the fcc Ir(111) / 3.5 S atoms per nm² / fcc Ir(111) junction, listed from the bottom up, close-packed rows parallel, the two leads twinned | r2SCAN (remark: an idealized interface) | net Bader charge per area of the S: -0.8 e/nm²
7.9 S atoms/nm² at the interface between CsCl-type RuAl(110) and CsCl-type RuAl(110), bottom-to-top order, close-packed directions parallel | r2SCAN (remark: an idealized interface) | net Bader charge per area of the S: -6.4 e/nm²
the fcc Cu(111) / 12 S atoms per nm² / fcc Cu(111) junction, listed from the bottom up, close-packed rows parallel, the two leads aligned | r2SCAN (remark: an idealized interface) | net Bader charge per area of the S: -9.3 e/nm²